DFT results

| Crystal | Functional | Surface formation energy [J m⁻²] | Clearing chemical potential [eV] | Chemical-potential margin to the nearest phase boundary [eV] | Segregation energy ΔE$_{seg}$ [eV] |
|---|---|---|---|---|---|
| As in Si(001) under +3.5% strain exposed to Ga at Δμ_Ga = −0.65 eV | r2SCAN | 1.40 | -0.484 | 0.17 | -1.48 |